Computed values

We ran r²SCAN+rVV10 on the mercury neptunium oxide Hg2NpO4 in P21/c and found that its V/N is 17.0 Å3/atom. When the potassium platinum telluride K2PtTe2 in Immm is calculated with DFT-r2SCAN, the V/N is 32.7 Å3/atom. We ran DFT-r2SCAN on Sc3NiGe3 in C2/m and found that its V/N is 17.6 Å3/atom. When Nb2VC2 in C2/m is calculated with DFT-r2SCAN, the V/N is 12.1 Å3/atom.